Computed values

NiZr2Te2 (space group R-3m) was studied in r2SCAN meta-GGA, where its formation energy equals -0.56 eV atom⁻¹.
Sc3ZrN (space group R-3m) was studied in r2SCAN meta-GGA, where its formation energy equals -0.84 eV atom⁻¹.
Within DFT-LDA, double perovskite NbLuBa2O6 is found to have a formation energy of -3.48 eV atom⁻¹.
orthorhombic AlNiHf (space group Pnma) was studied in r2SCAN meta-GGA, where its formation energy equals -0.62 eV atom⁻¹.
Within r2SCAN meta-GGA, W2MoGaSi5 (space group C2) is found to have a formation energy of -0.28 eV atom⁻¹.
Within r2SCAN meta-GGA, monoclinic Be31TlPTe31 (space group Cm) is found to have a formation energy of -0.43 eV atom⁻¹.
Within r2SCAN meta-GGA, monoclinic Pd2CsGeAs (space group P21/m) is found to have a formation energy of -0.51 eV atom⁻¹.
orthorhombic Zr3Si4Se (space group Pmmn) was studied in r2SCAN meta-GGA, where its formation energy equals -0.93 eV atom⁻¹.
Within HSE06 hybrid DFT, monoclinic Ca3SrGeSi (space group P21/m) is found to have a formation energy of -0.56 eV atom⁻¹.
Within r2SCAN meta-GGA, orthorhombic BeGeSi2As2 (space group Cmc21) is found to have a formation energy of -0.17 eV atom⁻¹.
tetragonal In2Se3 (space group I41/amd) was studied in r2SCAN+rVV10, where its formation energy equals -0.67 eV atom⁻¹. Experiment gives In2Se3 (phase not stated) a formation enthalpy of -82 kcal/mol (298 K).
Sr3Cd3Si4O14 (space group P1) was studied in r2SCAN meta-GGA, where its formation energy equals -2.72 eV atom⁻¹.
Sr8NiFe6RhO24 (space group P4/mmm) was studied in r2SCAN meta-GGA, where its formation energy equals -2.17 eV atom⁻¹.
Within r2SCAN meta-GGA, triclinic AlSO4F (space group P-1) is found to have a formation energy of -2.38 eV atom⁻¹.
Within r2SCAN meta-GGA, BaAl2Ge2 (space group Pnma) is found to have a formation energy of -0.49 eV atom⁻¹.
Within r2SCAN meta-GGA, tetragonal Ta8In5N10 (space group P4/n) is found to have a formation energy of -0.82 eV atom⁻¹.